HSE06 on r²SCAN+rVV10 geometries predicts that a 6-layer stack of WSe2 in AbA BcB CaC AbA BcB AbA stacking (sites lettered from the bottom, anions in capitals) (remark: not checked against measurements) has an atom-averaged electrostatic potential of layer 2 minus that of layer 1 (counting from the bottom) of -37.1 mV, an atom-averaged electrostatic potential of layer 3 minus that of layer 2 (counting from the bottom) of -45.9 mV, an atom-averaged electrostatic potential of layer 4 minus that of layer 3 (counting from the bottom) of -46.1 mV, an atom-averaged electrostatic potential of layer 5 minus that of layer 4 (counting from the bottom) of -45.2 mV and an atom-averaged electrostatic potential of layer 6 minus that of layer 5 (counting from the bottom) of 36.0 mV.

rev-vdW-DF2 predicts that a 6-layer stack of BN in Ab Bc Ca Ab Ca Ab stacking (site letters run upward through the stack, cations lowercase and anions uppercase) (remark: not checked against measurements) has an atom-averaged electrostatic potential of layer 2 minus that of layer 1 (counting from the bottom) of 163.0 mV, an atom-averaged electrostatic potential of layer 3 minus that of layer 2 (counting from the bottom) of 143.2 mV, an atom-averaged electrostatic potential of layer 4 minus that of layer 3 (counting from the bottom) of 135.9 mV, an atom-averaged electrostatic potential of layer 5 minus that of layer 4 (counting from the bottom) of -132.0 mV and an atom-averaged electrostatic potential of layer 6 minus that of layer 5 (counting from the bottom) of 102.8 mV.

r²SCAN+rVV10 predicts that a 5-layer stack of H-MoTe2 in AbA BcB AbA BcB CaC stacking (sites lettered from the bottom, anions in capitals) (remark: not checked against measurements) has an atom-averaged electrostatic potential of layer 2 minus that of layer 1 (counting from the bottom) of -42.1 mV, a net electron transfer from layer 1 to the overlying layer 2 of 1.44 ×10¹² cm⁻², an atom-averaged electrostatic potential of layer 3 minus that of layer 2 (counting from the bottom) of 48.3 mV, a net electron transfer from layer 2 to the overlying layer 3 of -1.59 ×10¹² cm⁻², an atom-averaged electrostatic potential of layer 4 minus that of layer 3 (counting from the bottom) of -51.6 mV and a net electron transfer from layer 3 to the overlying layer 4 of 1.60 ×10¹² cm⁻².

rev-vdW-DF2 predicts that a 6-layer stack of MoS2 in AbA BcB AbA CaC AbA BcB stacking (sites lettered from the bottom, anions in capitals) (remark: not checked against measurements) has an atom-averaged electrostatic potential of layer 2 minus that of layer 1 (counting from the bottom) of -51.4 mV, an atom-averaged electrostatic potential of layer 3 minus that of layer 2 (counting from the bottom) of 61.8 mV, an atom-averaged electrostatic potential of layer 4 minus that of layer 3 (counting from the bottom) of 62.3 mV, an atom-averaged electrostatic potential of layer 5 minus that of layer 4 (counting from the bottom) of -62.4 mV and an atom-averaged electrostatic potential of layer 6 minus that of layer 5 (counting from the bottom) of -71.7 mV.